Simulation summary

rhombohedral ordered Cs2K0.5Li0.5FeF6 (R-3m, rhombohedral) by r²SCAN+U -> current spin polarization P (maximized over direction) 0.0 %, maximum altermagnetic splitting ΔE_max 0.00 eV, average altermagnetic spin splitting 0.000 eV
monoclinic MnLiF4 (P21/c, monoclinic) by DFT-r2SCAN -> current spin polarization P (maximized over direction) 0.0 %, maximum altermagnetic splitting ΔE_max 0.00 eV, average altermagnetic spin splitting 0.000 eV, stabilization energy of the best altermagnetic state over the best non-altermagnetic state -0.3 meV per magnetic atom
rhombohedral RbRuF6 (rubidium hexafluororuthenate(V)) (R-3, rhombohedral) by r²SCAN+rVV10 -> current spin polarization P (maximized over direction) 0.0 %, maximum altermagnetic splitting ΔE_max 0.00 eV, average altermagnetic spin splitting 0.000 eV
monoclinic CuAgRbF5 (C2/c, monoclinic) by r²SCAN+rVV10 -> current spin polarization P (maximized over direction) 98 %, maximum altermagnetic splitting ΔE_max 0.32 eV, average altermagnetic spin splitting 0.081 eV, stabilization energy of the best altermagnetic state over the best non-altermagnetic state 0.0 meV per magnetic atom